First-principles data

Task: estimate the RPBE at r²SCAN's lattice result for an aluminum dopant on an indium site (AlIn) in bixbyite indium oxide (q = 0, point group S6).
Answer: average Al–O bond length over 6 bonds to the defect Al 1.979 Å